Q: What does DFT (PBEsol) give for the Pb4SnTe5(11-20) surface (R-3m) (4.5 Å slab)?
A: The specific surface energy is 0.3 J m-2.

Task: estimate the EAM (force field) result for the Al2Cu(0 0 1) surface (Immm) (16.6 Å slab).
Answer: specific surface energy 1.1 J m-2

Q: What does DFT (PBE) give for the PbSnSSe(11-20) surface (R3m) (8.5 Å slab)?
A: The specific surface energy is 0.2 J m-2.

Task: estimate the PBEsol+D3(BJ) result for the Mg2HgZn2Te5(11-20) surface (R3m) (9.0 Å slab).
Answer: specific surface energy 0.5 J m-2

Experimentally, Ag (Fm-3m) has a mean surface energy of 1.1 J/m².
Q: What does BLYP give for the hcp silver(11-20) surface (P63/mmc) (8.6 Å slab) (remark: doubtful: it includes the strain energy of another functional's geometry)?
A: The specific surface energy is 0.4 J m-2.

Task: estimate the PET-MAD-S 1.6 (machine-learned potential) result for the (110) surface of AlN (Fm-3m) (12.9 Å film).
Answer: specific surface energy 3.4 J m-2

Measurements on Ni (Fm-3m) find a mean surface energy of 1.73 J/m².
Q: What does DFT (PBE) give for the fcc nickel(1 1 1) surface (4.1 Å slab)?
A: The specific surface energy is 1.9 J m-2.

Q: What does PW91 give for the (11-20) surface of B2NP (R3m) (7.2 Å film) (remark: doubtful: it includes the strain energy of another functional's geometry)?
A: The specific surface energy is 0.6 J m-2.

Task: estimate the DFT (PBEsol) result for the Pb6S5Se(1 0 0) surface (C2/m) (18.9 Å slab).
Answer: specific surface energy 0.5 J m-2

Task: estimate the r2SCAN+D4 result for the CdHgSTe(11-20) surface (P3m1) (8.9 Å slab) (remark: doubtful: it includes the strain energy of another functional's geometry).
Answer: specific surface energy 0.2 J m-2

Task: estimate the DFT (PBEsol) result for the InGaAlP3(0 1 0) surface (Cm) (7.9 Å slab).
Answer: specific surface energy 0.8 J m-2

Q: What does DFT (PBE) give for the Pd2Co3NiO6(1 0 0) surface (C2/m) (21.4 Å slab)?
A: The specific surface energy is 1.0 J m-2.

Q: What does DFT (PBE) give for the Ta2WMoSi8(0 1 0) surface (Cmm2) (8.0 Å slab)?
A: The specific surface energy is 2.1 J m-2.

Q: What does DFT-LDA give for the D019 NbCo3(0001) surface (8.3 Å slab) (remark: doubtful: it includes the strain energy of another functional's geometry)?
A: The specific surface energy is 3.2 J m-2.

Task: estimate the MACE-MPA-0 (machine-learned potential) result for the (10-10) surface of InGaBiI (P63mc) (8.8 Å film).
Answer: specific surface energy 0.1 J m-2

Task: estimate the Stillinger-Weber (force field) result for the (110) surface of zinc-blende GaN (F-43m) (11.0 Å film).
Answer: specific surface energy 2.4 J m-2

Task: estimate the SCAN result for the zirconium silicon selenide(1 0 0) surface (P4/nmm) (7.2 Å slab) (remark: doubtful: it includes the strain energy of another functional's geometry).
Answer: specific surface energy 1.6 J m-2

Experimentally, Au (fcc, Fm-3m) has a mean surface energy of 1.4 J/m².
Q: What does DFT (PBE) give for the gold(1 1 1) surface (Fm-3m) (14.4 Å slab)?
A: The specific surface energy is 0.7 J m-2.

Task: estimate the r2SCAN meta-GGA result for the (001) surface of MnP-type PdGe (Pnma) (9.5 Å film) (remark: doubtful: it includes the strain energy of another functional's geometry).
Answer: specific surface energy 1.3 J m-2

Q: What does optB86b-vdW give for the FeSi-type cobalt monosilicide(0 0 1) surface (4.4 Å slab) (remark: doubtful: it includes the strain energy of another functional's geometry)?
A: The specific surface energy is 2.2 J m-2.

Task: estimate the r2SCAN meta-GGA result for the (010) surface of HfTa2NbC4 (C2/m) (4.8 Å film).
Answer: specific surface energy 3.7 J m-2

Q: What does RPBE give for the PtNiGe(1 0 0) surface (Pmmn) (7.0 Å slab) (remark: doubtful: it includes the strain energy of another functional's geometry)?
A: The specific surface energy is 0.9 J m-2.

Task: estimate the PW91 result for the α′-Ag3In(1 1 1) surface (Pm-3m) (9.8 Å slab) (remark: doubtful: it includes the strain energy of another functional's geometry).
Answer: specific surface energy 0.6 J m-2

Q: What does DFT-LDA give for the HfSe(11-20) surface (P-6m2) (5.2 Å slab) (remark: doubtful: it includes the strain energy of another functional's geometry)?
A: The specific surface energy is 1.6 J m-2.